Computed values

[r²SCAN+rVV10] OH-terminated α-cristobalite SiO2(101) bearing 4.9 single Si–OH groups per square nanometer, Ir atom (in C6H8Ir; bonded to 4 C, and to O of the surface) of the adsorbed product of the step O-H* + Ir(MeCp)(chd) → O-Ir(chd)* + MeCpH (chd = 1,3-cyclohexadiene), at a coverage of 0.61/nm² (remark: the product may have lower forms): smallest bonded Ir–C distance = 2.07 Å, d_max(Ir–C) = 2.11 Å, Ir–O bond length to the surface = 1.92 Å, vertical distance above the highest heavy atom of the adsorbate-free surface = 1.3 Å